r²SCAN gives tetragonal Ba2AgSbO6 [I4/m] a mean atomic volume of 15 Å3/atom.

HSE gives Te substituting for Cl in Cs2NbClI5 [I4mm] (1 in 4) a substitution energy E_sub of 1.4 eV.

HSE gives the Sb_Ga defect in rock-salt gallium monotelluride [Fm-3m] (1-in-16 replacement) a near-Fermi-level density of states (DOS, window half-width ≈ 0.4 eV) of 0.355 states/eV per atom.

GGA-PBEsol gives the Mn_Ni defect in hexagonal LaNi2Ag3 [P6/mmm] (1-in-12 replacement) a substitution energy E_sub of 0.8 eV.